DFT results

- LiCa2LaTi4O12 (I4/mmm), at 4 GPa: PET-OMat-S+D3(BJ) (machine-learned potential) atomic volume 11.3 A^3/atom
- ZrW$_3$S$_4$Se$_4$ (#187), -2.4% biaxial strain in the (0001) plane: PBE+D3(BJ) atomic volume 18.7 A^3/atom
- Co$_3$Pd (#187): PET-OMat-S (machine-learned potential) softest optical mode frequency at q = 0 (negative if unstable) 90.49 cm⁻¹
- Zr$_4$SiC (#74), +1.6% biaxial strain in the (001) plane: PBEsol calculated band-gap energy 0.00 eV
- Ru$_2$SrBaO$_6$ (#38): PBEsol electronic DOS in a window of about ±0.2 eV centered on the Fermi energy 0.608 states/eV per atom
- WMoO6 (Pmm2), +0.5% biaxial strain in the (010) plane: PBE unit cell dimension a 3.810 Å, lattice constant b 7.521 Å, c 4.060 Å, volumetric mass density 5.363 g/cm3, average nearest-neighbor distance 1.826 Å, shortest center-to-vertex distance in the Mo coordination polyhedron 1.716 Å
- ordered Sn$_{0.5}$Ge$_{0.5}$Se$_2$ (#164), +2.4% uniaxial strain along [0001], other dimensions held: r2SCAN+D3(BJ) strain energy per atom 0.972 meV atom⁻¹, uniaxial stress (tension positive) 0.609 GPa
- VInTe$_4$ (#10), +1.5% biaxial strain in the (001) plane: PBE+D3(BJ) atomic volume 27.6 A^3/atom